Calculated properties

r²SCAN+rVV10 with HSE06 band edges predicts that a vacant sulfur site (Va<sub>S</sub>) in Bi<sub>2</sub>OS<sub>2</sub> [P4/nmm] (direct coordinates 0.25 0.25 0.81, Wyckoff symbol 2c) has a unpaired electrons (charge +2) of 0.00, a unpaired electrons (charge +1) of 1 and a unpaired electrons (charge 0) of 0.00.